[PW6B95-D3(BJ)//ωB97X-D3(BJ)] silyl-transfer reaction MoO2F2 + SiHCl3 → MoO2(SiCl3)F + HF in the gas phase (remark: not checked against measurements): 298 K activation enthalpy for the singlet channel measured from the separated-reactant asymptote = 178.4 kJ mol⁻¹
[LAK on r²SCAN+rVV10 geometries] As-doped 2H-WS2 (P63/mmc) with 1.56% of S sites substituted (5.7×10²⁰ cm⁻³), bulk layered structure, periodically repeated neutral impurities, r2SCAN+rVV10 lattice of the pure host, spin-orbit coupling not included (remark: not checked against measurements): ΔE_V on doping (host-core aligned) = 0.065 eV, valence-band-edge spectral weight after doping = 98 %, proportion of the VBM wavefunction residing on As = 1.5 %, CBM shift upon doping, with host-core alignment = 0.019 eV, spectral weight retained by the conduction band edge = 98 %, CBM weight on As = 0.2 %
[scalar-relativistic r²SCAN] cadmium–indium neutral-atom pair in isolation, energetically most favorable electronic state identified: HOMO level at 1.4 Å separation = -4.99 eV, HOMO level at 1.5 Å separation = -4.78 eV, HOMO level at 1.6 Å separation = -4.53 eV, HOMO level at 1.8 Å separation = -4.22 eV, HOMO level at 2 Å separation = -3.99 eV, HOMO level at 2.2 Å separation = -3.80 eV
[scalar-relativistic LDA] gallium–osmium neutral-atom pair in isolation, head-on impact, CM-frame energies, lowest electronic state obtained (remark: not checked against measurements; lacks spin-orbit coupling, which matters here): internuclear separation at closest approach for E = 1 eV = 1.761 Å, internuclear separation at closest approach for E = 3 eV = 1.700 Å, internuclear separation at closest approach for E = 10 eV = 1.562 Å, internuclear separation at closest approach for E = 30 eV = 1.363 Å, internuclear separation at closest approach for E = 100 eV = 1.110 Å